| formula | space group | system | functional | remark | result |
|---|---|---|---|---|---|
| cubic Laves phase SrPd₂ | - | - | DFT-r2SCAN | - | DOS within ~0.2 eV of EF 0.357 states/eV per atom |
| AuAgO8Br2 | R3m | - | MACE-MPA-0+D3(BJ) (machine-learned potential) | - | V/N 27 Å^3/atom |
| Zn2STe | P3m1 | P3m1 order with 38% unlike pairs | DFT (LDA) | - | ΔE relative to the P3m1 ordered structure (25% unlike pairs) 2.255 meV per atom |
| ordered Hg₀.₅Zn₀.₅S | P3m1 | +1% biaxial strain in the (10-10) plane | DFT-PBEsol | - | lowest q = 0 optical phonon frequency ν_opt (minus sign if imaginary) 39.65 cm^-1 |
| Cd3MgSn2O8 | Pm | -2% biaxial strain in the (100) plane | DFT-PBEsol | doubtful | hole effective mass mh* harmonically averaged over directions 2.575 m0; E(ε) − E(0) 7.944 meV per atom |
| ScPb₂TaO₆ | C2/m | - | DFT-r2SCAN | - | V/N 13 Å^3/atom |
| FeCo3B4 | Pm | - | DFT-PBE | - | V/N 8 Å^3/atom |
| InAl₂PAs₂ | I-4m2 | - | SevenNet-0 (machine-learned potential) | - | V/N 24 Å^3/atom |